Computed values

Calculations on H₂O* → OH* + H* on Ru(101̄5) precovered with 0.6 cymene nm⁻² (1.69 nm² cell, cymene: p-cymene) with rev-vdW-DF2 (remark: the search may have missed a lower arrangement of the layer) yield a length of the breaking O-H bond in the transition state of 1.33 Å, a magnitude of the imaginary frequency at the transition state in the rigid-slab approximation of 1310 cm^-1, a net atomic Bader charges summed over the adsorbate in the transition state of -0.34 e and a ΔZPE‡ (forward) of -0.22 eV.
With rev-vdW-DF2, we obtain for the reaction HCOOH* → HCOO* + H* on Ir(211) precovered with 9.1 CO per nm² (1.09 nm² cell) a length of the breaking O-H bond in the transition state of 1.45 Å, a magnitude of the imaginary frequency at the transition state in the rigid-slab approximation of 665 cm^-1, a net atomic Bader charges summed over the adsorbate in the transition state of -0.26 e and a ΔZPE‡ (forward) of -0.23 eV.
Calculations on the reaction H2O* → OH* + H* on Si-terminated MnP-type RhSi(011) (axes b < a < c) precovered with 12.6 Si per nm² (1.58 nm² cell) with rev-vdW-DF2 (remark: the surface itself rearranges; the layer rearranges into a higher form than its reference, and a lower one may exist; the search may have missed a lower arrangement of the layer) yield a length of the breaking O-H bond in the transition state of 1.26 Å, a magnitude of the imaginary frequency at the transition state in the rigid-slab approximation of 1231 cm^-1, a net atomic Bader charges summed over the adsorbate in the transition state of -0.48 e and a ΔZPE‡ (forward) of -0.14 eV.